First-principles data

crystal; symmetry; system; theory; remark; result
tetragonal Pt2MoW; P4/mmm, #123; lattice parameters set to WMoRh2 values; HSE03; -; DOS within ~0.2 eV of E_F 0.694 states/eV per atom
orthorhombic Rh5Nb; Cmmm, #65; (001) plane strained biaxially by +1.2%; r2SCAN; -; "DOS within ~0.2 eV of E_F 0.787 states/eV per atom; E_strained − E_unstrained 5.597 meV atom⁻¹; mean in-plane normal stress in the tension-positive convention 4.981 GPa"
cubic SnCoMn2; F-43m, #216; under uniaxial strain of -1.2% in the [111] direction; HSE03; -; "DOS within ~0.2 eV of E_F 0.399 states/eV per atom; spin polarization near E_F -34.10 %; maximum spin magnetic moment on a single atom 4.016 μB; E_strained − E_unstrained 1.197 meV atom⁻¹; uniaxial normal stress (compression negative) -2.409 GPa"
ScMo5; C2/m; +1.5% biaxial strain in the (001) plane; LDA; -; DOS within ~0.2 eV of E_F 0.697 states/eV per atom
hexagonal ReHfSi; P-62m, #189; lattice parameters set to TaReSi values; PBEsol; -; DOS within ~0.2 eV of E_F 0.256 states/eV per atom
hexagonal CuMgAs; P63/mmc, #194; -; vdW-DF3-opt1; -; DOS within ~0.2 eV of E_F 0.090 states/eV per atom
hexagonal AlRuNb4N2; P-6m2, #187; -; HISS; -; DOS within ~0.2 eV of E_F 0.414 states/eV per atom
hexagonal SnAuLa; P63mc, #186; (0001) plane strained biaxially by +2%; PBEsol; doubtful: the average over energy may be far from the value at the Fermi level itself, and can even change the other way; DOS within ~0.2 eV of E_F 0.213 states/eV per atom
MgScS2; R-3m; -; BEEF-vdW; -; "DOS within ~0.2 eV of E_F 0.479 states/eV per atom; ⟨v_F⟩ 4.053 10⁵ m/s; polarization-averaged intraband plasma energy 3.757 eV; in-plane Drude plasma frequency 4.242 eV; bare c-axis plasma frequency ω_p,c 2.521 eV; (ρλ)_avg over directions 16.04 10⁻¹⁶ Ω m²"
NiAs-type niobium monosulfide; -; ε = +2% along [1-100], all other strain components zero; HISS; -; "DOS within ~0.2 eV of E_F 0.487 states/eV per atom; ⟨v_F⟩ 7.426 10⁵ m/s; E_strained − E_unstrained 5.557 meV atom⁻¹; uniaxial normal stress (compression negative) 5.856 GPa"
AuSn2; R-3m; +0.75% shear strain between [11-20] and [0001]; PBEsol; -; "DOS within ~0.2 eV of E_F 0.505 states/eV per atom; ⟨v_F⟩ 9.479 10⁵ m/s; E_strained − E_unstrained 0.068 meV atom⁻¹; shearing stress 0.093 GPa"
rhombohedral AlCu2Ba; R-3m, #166; -; LDA; -; "DOS within ~0.2 eV of E_F 0.517 states/eV per atom; ⟨v_F⟩ 5.577 10⁵ m/s"